Simulation summary

[r²SCAN on r²SCAN+rVV10 geometries] OH-terminated amorphous Ta₂O₅ (4.7 OH nm⁻²), Ti atom (in C6H18N3Ti; bonded to 3 N, and to 3 O of the surface) of the adsorbed product of the step O-H* + Ti(NMe2)4 → O-Ti(NMe2)3* + HNMe2, coverage 0.79 × 10¹⁴ cm⁻² (remark: one small patch, and a learned potential made the glass; the surface is metastable, as it has a lower form; the product may have lower forms): Bader charge of Ti (ground state) = 2.13 e, Bader charge of Ti (with the core hole, counting its charge) = 1.86 e, adsorbate's gain of Bader electrons with the core hole (which overstates the charge transfer) = 0.29
[r²SCAN+rVV10] bare TiN(100), reaction RuCp2 → C10H9Ru* + H* (by C-H scission, with the H going to the surface's N; RuCp2 = bis(cyclopentadienyl)ruthenium) at a full inhibitor layer of butanal (bound by butanal → C4H7O* + ½ H2; 5.6 per nm²), less one molecule per cell,, 1.78 nm² cell (remark: not checked against measurements; a spectator ligand has slipped on or left its metal; an unconfirmed saddle): transition-state energy (relative to the separated reactants) = 2.81 eV, activation barrier (from the adsorbed state) = 3.46 eV, shift of the transition-state energy by the inhibitor (inhibited less uninhibited surface, each at its best site) = 2.58 eV
[detailed balance with unit sticking on rev-vdW-DF2] SiH₃I(ads) on the mixed Ni–Si termination of NiSi(010) (unit cell edges b < a < c) (remark: this method missed its lab check on binding energies; some starts fell apart, so it may be short-lived): log10 of the desorption rate constant in s⁻¹ (200 °C) = 4.6, log10 of the desorption rate constant in s⁻¹ (300 °C) = 6.7, log10 of the desorption rate constant in s⁻¹ (400 °C) = 8.2
[ωB97M-V//r²SCAN+rVV10] F-terminated β-Ga₂O₃(010) (11.6 F/nm²), ligand transfer F* + HBr → Br* + HF, which hands Br to a top Ga atom (originally bonded to 3 F and 2 O), surface area of 1.37 nm² per cell (remark: not checked against measurements; the surface is metastable, as it has a lower form): adsorption energy before reaction (negative if bound) = -0.66 eV, reaction energy (from the separated reactants to the separated products) = -0.58 eV, reaction energy (from the separated reactants to the adsorbed products, before desorption) = -1.52 eV, desorption energy of the gaseous product = 0.94 eV
[GGA-PBEsol] the asymmetric 52.2° grain boundary (3 -4 0)/(2 -11 10) (Σ75) in fcc Rh (remark: not checked against measurements): grain boundary energy = 1.69 J/m²
[r²SCAN on r²SCAN+rVV10 geometries] Pca2_1 ZrO₂ (001) slab in vacuum (4 cation layers), polar axis: c, cell area: 27 Å², H₂O uptake: 2 per face per cell, face labels: as-cut polarization (remark: not checked against measurements): energy of the crystal that it was cut from relative to the bulk monoclinic (P21/c) phase = 50.0 meV per cation
[CCSD(T)//ωB97X-D3(BJ)] gas-phase dissociative ionization e⁻ + GaMe2(NCO) → GaMe(NCO) + CH3⁺ + 2 e⁻ (remark: not checked against measurements): thermochemical threshold energy at 0 K = 13.07 eV
[r²SCAN+rVV10] cristobalite-like GeSe2 (I-42d), Cr on Ge's site: local moment on the Cr atom (charge -1, in its PAW sphere) = 2.73 μB, local moment on the Cr atom (charge -2, in its PAW sphere) = 3.25 μB
[transition-state theory on rev-vdW-DF2//r²SCAN+rVV10] otherwise H-covered 4H-SiC(0001), reaction H2(g) + Cl* → H* + HCl(g) (exchange with a surface group; the two bonds swap partners) at a surface Si atom, a neighbouring Si bears H, 0.98 nm² cell (remark: not checked against measurements): log10 of the rate of crossing the barrier in s⁻¹ (from the gas at 1 Torr, per free site, 1100 °C) = -5.0, log10 of the rate of crossing the barrier in s⁻¹ (from the gas at 1 Torr, per free site, 1350 °C) = -3.5, log10 of the rate of crossing the barrier in s⁻¹ (from the gas at 1 Torr, per free site, 1600 °C) = -2.4
[GGA-PBEsol] C49 HfSi₂ (Cmcm, orthorhombic) (remark: not checked against measurements): product ρλ of resistivity and mean free path (constant mean free path, along a) = 20.8 ×10⁻¹⁶ Ω m², product ρλ of resistivity and mean free path (constant mean free path, along b) = 39.9 ×10⁻¹⁶ Ω m², product ρλ of resistivity and mean free path (constant mean free path, along c) = 16.9 ×10⁻¹⁶ Ω m², product ρλ of resistivity and mean free path (constant mean free path, averaged over directions) = 22.7 ×10⁻¹⁶ Ω m²
[r²SCAN] amorphous Ga-Zn-O (Ga:Zn = 1:2) containing one interstitial O₂ molecule, charge -1, as a superoxide ion, with O bonded to Zn at 2.11 Å, Zn at 2.33 Å, and O bonded to Zn at 2.15 Å (remark: a learned potential made the glass): O-O bond length = 1.325 Å, highest harmonic wavenumber of the defect's atoms, with the host held = 1181 cm-1, mean Bader charge of that O = -0.39 e
[r²SCAN] C (Fd-3m), vacancy of C, net spin 1 μB at charge +1 and 0 μB at charge 0 (remark: the spin is unsure; may be a broken-symmetry spin state; such values missed their lab check): relaxation energy (charge +1, from the geometry of charge 0) = 0.10 eV, Huang Rhys factor (charge +1, from the geometry of charge 0) = 1.1, effective phonon energy (charge +1, along the +1/0 configuration coordinate) = 94 meV, relaxation energy (charge 0, from the geometry of charge +1) = 0.10 eV, Huang Rhys factor (charge 0, from the geometry of charge +1) = 1.0, effective phonon energy (charge 0, along the +1/0 configuration coordinate) = 95 meV